crystal & case & method & remark & log10 of the pre-exponential factor for the reaction from the adsorbed state in s⁻¹ at 250 °C & lg(k/s⁻¹) for the reaction starting from the adsorbed state, 250 °C \\
\hline
amorphous SiO2 with 4.1 OH per nm² & reaction [C2H3O2]* + Ru(acac)2(CO)2 → [C2H3O2]Ru(acac)2(CO)* + CO (Ru(acac)2(CO)2 = bis(acetylacetonato)dicarbonylruthenium) at a full inhibitor layer of acetic acid (bound by AcOH + OH* → C2H3O2* + H2O; 3.4 per nm²), 1.45 nm² cell, gas at 10 Pa & transition-state theory on r2SCAN+rVV10 & not checked against measurements; an unconfirmed saddle; crowded by its periodic images; one patch of a glass that a learned potential made; the slab has a lower form; with estimated vibrations & 10.7 & -11.8 \\